Computed values

H-decorated Σ3(111)/[1-10] coherent twin GB in fcc-Al, interstitial, 1.21 solute atoms/nm²
functional: PBEsol + Landauer transport
remark: the same calculation in r2SCAN missed its lab check on pure metals' clean boundaries; the solute hardly binds there; the solute's site lies off the boundary plane; may not be converged; the boundary changed form in its last relaxation
solute-induced increase in specific grain boundary resistance: 0.028 fΩ m²
resistance–area product (RA): 0.160 fΩ m²
mean reflection coefficient for electrons: 19.1 %
Landauer conductance divided by cross-sectional area: 1.191 ×10¹⁵ S/m²

Co at the Σ7 (321)[-111] symmetric tilt grain boundary in fcc Cu, substituting for Cu, 4.18 solute atoms per nm²
functional: LDA + Landauer transport
remark: the same calculation in r2SCAN missed its lab check on pure metals' clean boundaries; the solute hardly binds there; the solute's site lies off the boundary plane; the functionals differ widely on the added resistance; what a magnetic solute adds depends strongly on the functional; may not be converged
solute-induced increase in specific grain boundary resistance: 0.332 fΩ m²
resistance–area product (RA): 0.483 fΩ m²
mean reflection coefficient for electrons: 35.7 %
Landauer conductance divided by cross-sectional area: 0.7382 ×10¹⁵ S/m²

Ni-doped Σ13 (510)[001] symmetric tilt grain boundary of bcc Mo, interstitial, 1.32 solute atoms/nm²
functional: PBEsol + Landauer transport
remark: the same calculation in r2SCAN missed its lab check on pure metals' clean boundaries; may not be converged
solute-induced increase in specific grain boundary resistance: 0.029 fΩ m²
resistance–area product (RA): 0.590 fΩ m²
mean reflection coefficient for electrons: 42.8 %
Landauer conductance divided by cross-sectional area: 0.7266 ×10¹⁵ S/m²

nitrogen at a Σ7 (321)[-111] symmetrical tilt grain boundary in body-centered cubic tungsten, interstitial, 2.66 solute atoms/nm²
functional: LAK + Landauer transport
remark: the same calculation in r2SCAN missed its lab check on pure metals' clean boundaries; may not be converged
solute-induced increase in specific grain boundary resistance: 0.25 fΩ m²
resistance–area product (RA): 1.63 fΩ m²
mean reflection coefficient for electrons: 54.1 %
Landauer conductance divided by cross-sectional area: 0.3322 ×10¹⁵ S/m²